Simulation summary

* substitutional indium (In_Hf) near the interface in an amorphous HfO$_2$-on-InGa$_3$Zn$_2$O$_8$ stack, both layers amorphous, within a-HfO$_2$, 2.2 Å beyond interface 2, first shell of 6 O: HSE06 (remark: one site in one model; involves a charge at which the stack's own anions bond to each other; this method missed its lab check) +1/-1 trap level above the valence band edge of amorphous InGa$_3$Zn$_2$O$_8$ 1.16 eV, separation between the amorphous InGa$_3$Zn$_2$O$_8$ conduction-band edge and the +1/-1 trap level, E$_C$ − E$_t$ 1.70 eV, +1/-1 trap level above the valence band edge of amorphous HfO$_2$ 1.08 eV, separation between the amorphous HfO$_2$ conduction-band edge and the +1/-1 trap level, E$_C$ − E$_t$ 4.47 eV
* substitutional tungsten (W_Ga) near the interface in an amorphous Al$_2$O$_3$-on-InGa$_3$Zn$_2$O$_8$ stack, both layers amorphous, within a-InGa$_3$Zn$_2$O$_8$, 0.6 Å beyond interface 1, first shell of 4 O: r2SCAN (remark: one site in one model; one charge is only metastable; the glass itself may hold the carrier; includes a wider rearrangement of the stack; a lower state of another sort isn't counted; not converged with the cell's size) +3/+2 trap level above the valence band edge of amorphous InGa$_3$Zn$_2$O$_8$ 2.66 eV, +3/+1 trap level above the valence band edge of amorphous InGa$_3$Zn$_2$O$_8$ 2.42 eV